Calculated properties

MnTi2N2 (P4/nmm), element: Ti
functional: r2SCAN meta-GGA
mean screening shift of Ti 2p3/2: -0.24 eV